[harmonic transition-state theory on RPBE//rev-vdW-DF2] H-elimination step BH2N(C(CH3)(NCH3))(CH3)(ad) → BHN(C(CH3)(NCH3))(CH3)(ad) + H(ad) on Ru(10-15): log10 of the forward rate constant in s⁻¹ at 200 °C = 12.2, log10 of the forward rate constant in s⁻¹ at 300 °C = 12.4, log10 of the forward rate constant in s⁻¹ at 400 °C = 12.5, log10 of the reactive sticking coefficient at 300 °C = 0.0
[PBE0-D3(BJ)] gas-phase reaction BMe2(tBu) → BMe2 + tBu (remark: not checked against measurements): bond-breaking enthalpy at 298 K = 366.3 kJ/mol, reaction entropy at 298 K and 1 bar = 197 J/(mol K)
[rev-vdW-DF2] H(ads) on Mo(110) with an existing CO coverage of 12.5 nm⁻², 1.12 nm² cell: shortest H-Mo distance (adsorbate H, surface Mo) = 1.84 Å
[rev-vdW-DF2//r²SCAN+rVV10] H-terminated Si(111) (one H per surface Si atom), etch step (*Si)SiI3 → *SiI + SiI2(g) (SiI2 leaving), 1.15 nm² cell (remark: r2SCAN+rVV10 missed its lab check on barriers): activation barrier = 1.26 eV, overall reaction barrier, taken as the greatest climb from any state to a later one on the energy profile including desorption = 1.40 eV
[DFT-r2SCAN] ferroelectric orthorhombic HfO2, substitutional Na on the Hf site (Na_{Hf}): QTAIM charge of the Na atom with the defect in the -1 charge state = 0.87 e, QTAIM charge of the Na atom with the defect in the -3 charge state = 0.87 e
[r²SCAN+rVV10] O3 on alpha-cristobalite SiO2(101) bearing 4.9 surface Si-CH3 groups per nm², coverage 0.61 per nm², intact (remark: not checked against measurements; at best metastable, as a reacted form is lower in r2SCAN+rVV10): adsorption energy (negative if bound) = -0.24 eV
[rev-vdW-DF2] cementite-type Co3C: minimum Co-Co distance = 2.405 Å, minimum C-C distance = 3.000 Å, shortest C-Co interatomic distance = 1.915 Å
[HSE06 on r²SCAN geometries] amorphous InGaZnO4, O atom (bonded to 1 In, 1 Ga and 2 Zn; 3.36 Å from the defect) at an O vacancy (charge 0; the missing O was bonded to 2 Ga and 1 Zn; nearest metals Ga at 2.3 Å, Zn at 2.7 Å, Ga at 3.1 Å, Ga at 3.2 Å and Zn at 3.5 Å) (remark: such values missed their lab check; a learned potential made the glass; includes a lasting rearrangement of the glass): ¹⁷O C_Q = -2.12 MHz
[r²SCAN+rVV10] a-SiBCN containing 8 at.% H (Si28B24N54C8H10 cell), reaction Si-C + NH3 → Si-NH2 + H-C of one molecule with one Si-C bond, at one 1.77 Å bond picked for a low transition state and for a low product, with the attacked Si bonded to 2 N and 1 C, and the leaving C to 1 B and 2 Si at angles of 110° and 117° to the bond, in the product (remark: the glass is a bond-switching model; other bonds change too; the attacked bond doesn't fully break): Si(attacked)–C(leaving) distance = 1.92 Å, Si···N separation of the attacked centre and the guest molecule's N = 1.72 Å, d(N_molecule–H_transferred) = 2.97 Å, C(leaving)–H(transferred) distance = 1.11 Å
[DFT-HSE06] alpha-Al2O3, O–H defect pair (O_{i}–H_{i}), charge 0, spin 1/2, about C1 symmetry, nucleus: O with 1 H at 1.00 Å and 2 Al at 1.82 to 1.95 Å, part of the defect, 1.86 Å from the atom with the most spin (remark: this charge is never the stable one): site-projected net spin of p character (PAW sphere) = 0.315 electrons
[optB88-vdW//rev-vdW-DF2] reaction cyclo[C(CH2CH3)(SiH2)CHCHCHCH]* → cyclo[C(CH2CH3)(SiH)CHCHCHCH]* + H* on Ni/Si-terminated NiSi(010) (axes b < a < c) (remark: not checked against measurements): reaction energy for separately adsorbed reactants and products = -0.21 eV
[DFT-HSE06] ZrRuAs (P-62m), r2SCAN structure: (ρ₀λ)_a, constant mean free path = 29.7 ×10⁻¹⁶ Ω m², c-axis ρ₀λ figure of merit in the constant-mean-free-path approximation = 11.1 ×10⁻¹⁶ Ω m², ρλ product (constant mean free path, from the direction-averaged conductivity) = 19.0 ×10⁻¹⁶ Ω m²
[ωB97M-V//PBE0-D3(BJ)] gas-phase reaction In(SH)3 → In(SH)2 + SH (remark: not checked against measurements): bond-breaking enthalpy at 298 K = 303.3 kJ/mol, ΔGr at 298 K and 1 bar = 257 kJ/mol, ΔGr at 500 K and 1 bar = 224 kJ/mol, ΔGr at 700 K and 1 bar = 192 kJ/mol
[r²SCAN with a full core hole] amorphous In-Ga-Zn oxide (In:Ga:Zn = 5:1:6), O atom (neighbours In at 2.13 Å (which has 6 O), In at 2.17 Å (5 O), In at 2.18 Å (5 O), In at 2.23 Å (6 O)), defect-free, quenched sample 1, 1 eV broadening, energy scale calibrated to ZnO's measured peak (remark: such values missed their lab check; a learned potential made the glass): O K-edge absorption onset at a cross section of 0.25 Mb = 531.80 eV, normalized first moment of the O K-edge XAS spectrum over 528–548 eV = 538.16 eV, energy of the 1st of 2 peaks in the oxygen K-edge X-ray absorption spectrum = 533.5 eV, O K-edge absorption peak energy (2nd of 2 peaks) = 538.5 eV
[r²SCAN+rVV10//rev-vdW-DF2] overlayer of PF3 on Si-terminated Mo5Si3(110), 1.01 nm² cell (remark: not checked against measurements): mean energy of adsorption per adsorbed species at 1.0 nm⁻² (more negative = stronger binding, zero = unbound) = -1.50 eV, mean energy of adsorption per adsorbed species at 2.0 nm⁻² (more negative = stronger binding, zero = unbound) = -1.51 eV, mean energy of adsorption per adsorbed species at 3.0 nm⁻² (more negative = stronger binding, zero = unbound) = -1.52 eV, mean energy of adsorption per adsorbed species at 4.0 nm⁻² (more negative = stronger binding, zero = unbound) = -1.23 eV
[r²SCAN+rVV10] rearranged form of fluorinated rutile TiO2(110), with terminal F and bridging F, after replacing 3.5 O per nm² by 2 F each, 1.15 nm² cell (remark: a rebuilt layer, which a real surface needn't reach; from a provisional projection; sensitive to the slab's thickness): bond-averaged F-Ti ICOHP for added F atoms with Ti coordination number 1 = -6.35 eV, average covalent bond order ICOBI between F and Ti for newly added F bonded to 1 Ti = 0.97
[DFT-r2SCAN] amorphous In-Ga-Zn oxide (In:Ga:Zn = 2:3:1), O atom (bonded to 3 Ga at 1.84 to 2.11 Å), defect-free, quenched sample 1 (remark: such values missed their lab check; a learned potential made the glass): ¹⁷O C_Q = 4.31 MHz, asymmetry ηQ of the quadrupole coupling tensor = 0.44
[RPBE ΔSCF on r²SCAN+rVV10 geometries] clean Co(0001), surface Co atom (bonded to 9 Co, and to N and Si of the adsorbate; 0.2 Å above the adsorbate-free surface's top heavy atom; one of 2 alike) beside reacted SiH(NMe2)3 (split into C6H18N3Si (on Co) and H (on Co)), coverage 1.19 per nm² (remark: its lab check passed, but had no case like this; other products may be lower; about the mean of a spin-split line): Co 2p3/2 relative binding energy (substrate line set to zero) = -0.07 eV
[RPBE] Si_3≡Si• near SiO2 on Si0.75Ge0.25(001) strained to the Si lattice, 0.8 Å into the Si0.75Ge0.25 from interface 2, total charge 0, reaction: Si-H → bare Si + H on a nearby anion (remark: one path at one site in one model; the same calculation in HSE06 missed its lab check): forward activation energy = 2.64 eV
[DFT-r2SCAN] amorphous In-Ga oxide (In:Ga = 1:2), O atom (bonded to 1 In and 2 Ga; 2.71 Å from the defect) at an O vacancy (charge 0; the missing O was bonded to 2 In and 2 Ga; nearest metals Ga at 1.5 Å, In at 1.9 Å, In at 2.3 Å, Ga at 2.5 Å and Ga at 3.4 Å) (remark: such values missed their lab check; a learned potential made the glass): ¹⁷O C_Q = 5.85 MHz, asymmetry ηQ of the quadrupole coupling tensor = 0.69
[PBE0-D3(BJ)//ωB97X-D3(BJ)] electron-impact ion-pair formation from gas-phase ZrCl3I giving ZrCl3⁺ and I⁻ (remark: not checked against measurements): thermochemical threshold at 0 K = 8.26 eV
[HSE06 (partly with r²SCAN force constants) + T-matrix and Boltzmann transport] rutile SnO2 (P42/mnm), Pt on Sn's site, neutral, 1e20 defects/cm³ (remark: the same calculation in r2SCAN missed its lab check): mean rate of pure mass-difference scattering of phonons by defects at 1.5 THz = 0.43 ns⁻¹, mean rate of pure mass-difference scattering of phonons by defects at 2 THz = 2.0 ns⁻¹, mean rate of pure mass-difference scattering of phonons by defects at 3 THz = 27 ns⁻¹, mean rate of pure mass-difference scattering of phonons by defects at 4 THz = 23 ns⁻¹, mean rate of pure mass-difference scattering of phonons by defects at 6 THz = 17 ns⁻¹, mean rate of pure mass-difference scattering of phonons by defects at 8 THz = 13 ns⁻¹
[r²SCAN+rVV10] a-Si3N4 with 4.3 NH2/nm² and 4.3 NH/nm², reaction N-H* + Ru(EtCp)2 → N-Ru(EtCp)* + EtCpH (Ru(EtCp)2 = bis(ethylcyclopentadienyl)ruthenium) at a full inhibitor layer of CF3COOH (bound by CF3COOH + NH2* → C2O2F3* + NH3; 3.4 per nm²), 1.16 nm² cell (remark: one patch of a glass that a learned potential made; the slab has a lower form): interatomic distance between the reacting hydrogen and carbon atoms at the transition state = 1.43 Å, interatomic distance between the reacting ruthenium and nitrogen atoms at the transition state = 2.30 Å, interatomic distance between the reacting nitrogen and hydrogen atoms at the transition state = 1.29 Å, smallest of 5 reacting Ru–C interatomic distances at the saddle point = 2.38 Å, reacting Ru-C distance at the transition state, longest of 5 = 3.69 Å
[RPBE on rescaled rev-vdW-DF2 geometries] Al in place of one Si atom 4.5 Å below the Si-terminated hexagonal MoSi2(10-11) surface (remark: the same calculation in rev-vdW-DF2 missed its lab check on pure metals): E_sub (Al replacing Si, solid Al and Si as references) = 0.09 eV